r2SCAN+rVV10 predicts that free-standing 2H-WSe2 monolayer with an Pt interstitial inside the layer has a most stable charge with Fermi level in mid gap of 0.00 e.

r2SCAN+rVV10 predicts that the cross-layer V_Te–Mo_Te complex in freestanding single-layer 2H-MoTe2 has a most stable charge with Fermi level in mid gap of 0.00 e.

r2SCAN+rVV10 predicts that Zr_Hf point defect in suspended monolayer 1T-HfS2 has a most stable charge with Fermi level in mid gap of 0.00 e.

HSE06 gives silicon atom replacing selenium in a free-standing 2H-MoSe2 monolayer a most stable charge with Fermi level in mid gap of 0.00 e, a highest stable charge of 0.00 e and a lowest stable charge of -1 e.

rev-vdW-DF2 predicts that an adatom of H on the S face on free-standing monolayer WSSe (Janus 2H) has a most stable charge with Fermi level in mid gap of 1 e.

r2SCAN+rVV10 gives Se adsorbed on free-standing single-layer GaSe a most stable charge with Fermi level in mid gap of 0.00 e.

rev-vdW-DF2 gives Ge_Sn point defect in suspended monolayer 1T-SnS2 (remark: a further charge may be stable) a most stable charge with Fermi level in mid gap of 0.00 e.

HSE06 gives chromium atom replacing molybdenum in a free-standing MoSi2N4 monolayer a most stable charge with Fermi level in mid gap of 0.00 e, a highest stable charge of 0.00 e and a lowest stable charge of -1 e.